{"compound": "free-standing HfO2 slab (parent phase: polar orthorhombic Pca21, orientation: (011), cation layers: 8)", "system": "polar c axis, 37 Å² surface cell with 4 H2O adsorbed per face and 1 H⁺ moved from the P+ face to the P− face", "method": "PBEsol on r2SCAN+rVV10 geometries", "remark": "not checked against measurements; rough, as the bare film leaves this phase", "ΔE per cell for H2O uptake by the bare film (ΔE < 0 is favorable) [eV]": -8.893}